Simulation summary

DD-PBE0 on HSE06 geometries predicts that Li substituting for Hf in monoclinic hafnia (P2_1/c, monoclinic) (charge state -2, total spin 1/2, approximate point group C1) (remark: this charge is never the stable one) has a net spin on all the Hf atoms of -0.03 electrons, a net spin on all the Li atoms of 0.00 electrons and a net spin on all the O atoms of 1.03 electrons.